Calculated properties

## ordered Ga0.5Al0.5P (space group P3m1, trigonal), (11-20) facet, 11.5 Å film
DFT (LDA) results
electron affinity (EA): 4.30 eV

## In2TeSe (space group R3m), sheet, 3 layers
PBE+D3(BJ) results
remark: doubtful
electron affinity (EA): 4.33 eV

## MgZn2O3, thin film exposing the (010) face, about 15 Å thick ({110} on the underlying cubic axes), with Cd for the outermost Zn
DFT (r2SCAN) results
electron affinity (EA): 4.16 eV

## Ga3Al2P5 (space group R3m), (11-20) surface, 7.8 Å film
r²SCAN+D3(BJ) results
electron affinity (EA): 4.18 eV

## rock-salt CsI, (001) facet, 11.7 Å film
DFT (LDA) results
electron affinity (EA): 1.76 eV
lab value: CsI (Pm-3m): electron affinity 0.1 eV

## h-MgO, (11-20) facet, 8.7 Å film
LAK results
electron affinity (EA): 2.08 eV
lab value: MgO (rocksalt, Fm-3m): electron affinity 0.85 eV (300 K)

## HfSSe (space group P3m1, trigonal), 2D slab, 2 layers
HSE06@PBE results
electron affinity (EA): 4.69 eV

## SrCaPCl (space group P4/mmm, tetragonal), (110) facet, 12.1 Å film
revPBE+D3(BJ) results
electron affinity (EA): 2.22 eV

## 3C-SiC (space group F-43m, cubic), (110) facet, 6.2 Å film, hydrogen-capped
hybrid DFT (HSE06) results
electron affinity (EA): 2.36 eV

## InGaO3 (space group R-3, rhombohedral), (10-11) facet, 8.6 Å film
DFT (r2SCAN) results
electron affinity (EA): 4.97 eV

## zabuyelite (Li2CO3), (001) facet, 5.8 Å film
HSE06@PBE results
electron affinity (EA): 0.77 eV

## Sn2CGe (space group R3m, rhombohedral), (11-20) facet, 5.9 Å film
DFT-PBEsol results
electron affinity (EA): 4.22 eV

## CsCNS, thin film exposing the (100) face, about 8 Å thick, with O for the outermost S
PBE+D3(BJ) results
electron affinity (EA): 1.08 eV

## Bi2Sb2SeTe5 (space group C2/m, monoclinic), 2D slab, 1 layer
PBE+D3(BJ) results
electron affinity (EA): 4.33 eV

## ordered AlSe0.5S0.5 (space group P63mc, hexagonal), 2D slab, 1 layer
r²SCAN+rVV10 results
electron affinity (EA): 3.94 eV

## ordered Ag2Se0.5Te0.5 (space group Pc, monoclinic), (010) facet, 8.7 Å film
PBEsol+D3(BJ) results
electron affinity (EA): 4.32 eV